Calculated properties

non-crystalline In–Ga–Zn oxide with [In]:[Ga]:[Zn] = 2:3:1, O atom (bonded to 1 In, 1 Ga and 1 Zn; to 1 In, 1 Ga and 2 Zn without the defect; 3.98 Å from the defect) at interstitial H (charge +1; as a hydroxyl; nearest metals Ga at 2.5 Å, Zn at 2.6 Å, Zn at 2.8 Å, In at 2.9 Å and In at 2.9 Å) by DFT (r2SCAN) (remark: such values missed their lab check; a learned potential made the glass) → ¹⁷O NMR quadrupolar coupling parameter C_Q 4.88 MHz, quadrupolar asymmetry 0.48
amorphous In-Ga oxide (In:Ga = 2:1), O atom (bonded to 2 In and 1 Ga at 1.76 to 2.16 Å), defect-free, quenched sample 7 by r2SCAN with semicore states (remark: such values missed their lab check; a learned potential made the glass; the sign means little, as η is near 1) → ¹⁷O NMR quadrupolar coupling parameter C_Q 5.62 MHz
non-crystalline In–Ga–Zn oxide with [In]:[Ga]:[Zn] = 1:3:6, O atom (of a hydroxyl; neighbours Ga at 1.93 Å (which has 4 O), Ga at 1.98 Å (4 O); H at 0.975 Å; 0.98 Å from the defect) at interstitial H (charge +1; as a hydroxyl; nearest metals Ga at 2.4 Å, Ga at 2.5 Å, Zn at 2.8 Å, In at 3.4 Å and Zn at 3.5 Å) by HSE06 on r2SCAN geometries (remark: such values missed their lab check; a learned potential made the glass) → ¹⁷O NMR quadrupolar coupling parameter C_Q 6.98 MHz, quadrupolar asymmetry 0.77
non-crystalline In–Ga–Zn oxide with [In]:[Ga]:[Zn] = 3:2:1, O atom (bonded to 1 In and 2 Ga; 3.68 Å from the defect) at an O vacancy (charge 0; the missing O was bonded to 1 In and 2 Ga; nearest metals In at 1.7 Å, Ga at 1.8 Å, Ga at 2.6 Å, Ga at 3.1 Å and In at 3.8 Å) by HSE06 on r2SCAN geometries (remark: such values missed their lab check; a learned potential made the glass) → ¹⁷O NMR quadrupolar coupling parameter C_Q 5.40 MHz
non-crystalline In–Ga–Zn oxide with [In]:[Ga]:[Zn] = 1:1:4, O atom (neighbours Ga at 1.86 Å (which has 4 O), Zn at 1.93 Å (4 O), In at 2.13 Å (3 O); 2.64 Å from the defect) at an O vacancy (charge 0; the missing O was bonded to 1 In and 2 Zn; nearest metals Zn at 1.6 Å, Zn at 1.7 Å, In at 1.8 Å, Zn at 2.8 Å and In at 3.0 Å) by DFT (r2SCAN) (remark: such values missed their lab check; a learned potential made the glass) → ¹⁷O NMR quadrupolar coupling parameter C_Q 4.25 MHz, quadrupolar asymmetry 0.72
non-crystalline Ga<sub>2</sub>O<sub>3</sub>, O atom (bonded to 4 Ga at 1.83 to 2.03 Å), defect-free quenched configuration #6 by r2SCAN with semicore states (remark: such values missed their lab check; a learned potential made the glass) → ¹⁷O NMR quadrupolar coupling parameter C_Q -2.04 MHz
amorphous oxide of In and Zn in the atomic ratio 1:3, O atom (bonded to 2 In and 2 Zn at 1.93 to 2.24 Å), defect-free quenched configuration #6 by LAK on r2SCAN geometries (remark: such values missed their lab check; a learned potential made the glass) → ¹⁷O NMR quadrupolar coupling parameter C_Q 1.02 MHz
non-crystalline In–Ga–Zn oxide with [In]:[Ga]:[Zn] = 5:1:3, O atom (bonded to 1 In and 2 Zn at 1.90 to 2.00 Å), defect-free quenched configuration #6 by LAK on r2SCAN geometries (remark: such values missed their lab check; a learned potential made the glass) → ¹⁷O NMR quadrupolar coupling parameter C_Q 3.79 MHz
melt-quenched amorphous InGaZnO<sub>4</sub> (quench rate 3 K/ps), O atom (bonded to 1 In, 1 Ga and 1 Zn; 3.42 Å from the defect) at interstitial H (charge -1; as a hydroxyl; nearest metals Ga at 2.4 Å, Zn at 2.4 Å, In at 2.5 Å, In at 2.8 Å and Ga at 3.3 Å) by HSE06 on r2SCAN geometries (remark: such values missed their lab check; a learned potential made the glass; it may ionize in a larger cell; metals trap two of the electrons, and in HSE06 such forms are almost never as stable as charge +1; includes a lasting rearrangement of the glass) → ¹⁷O NMR quadrupolar coupling parameter C_Q 5.36 MHz
amorphous In-Ga-Zn oxide (In:Ga:Zn = 2:1:3), O atom (bonded to 3 In and 1 Zn; 1.61 Å from the defect) at interstitial H (charge -1; as a hydroxyl; nearest metals In at 2.3 Å, In at 2.5 Å, Zn at 2.5 Å, Zn at 2.6 Å and Zn at 2.7 Å) by DFT (r2SCAN) (remark: such values missed their lab check; a learned potential made the glass; metals trap two of the electrons, and in HSE06 such forms are almost never as stable as charge +1; the sign means little, as η is near 1) → ¹⁷O NMR quadrupolar coupling parameter C_Q -2.63 MHz, quadrupolar asymmetry 0.97
non-crystalline In–Ga–Zn oxide with [In]:[Ga]:[Zn] = 4:1:1, O atom (bonded to 1 In, 1 Ga and 1 Zn at 1.83 to 2.12 Å), defect-free quenched configuration #7 by LAK on r2SCAN geometries (remark: such values missed their lab check; a learned potential made the glass) → ¹⁷O NMR quadrupolar coupling parameter C_Q 2.72 MHz
amorphous In-Ga oxide (In:Ga = 1:2), O atom (bonded to 2 Ga; 1.65 Å from the defect) at interstitial H (charge +1; as a hydroxyl; nearest metals Ga at 2.4 Å, In at 2.8 Å, Ga at 2.8 Å, In at 3.0 Å and Ga at 3.1 Å) by LAK on r2SCAN geometries (remark: such values missed their lab check; a learned potential made the glass) → ¹⁷O NMR quadrupolar coupling parameter C_Q 4.74 MHz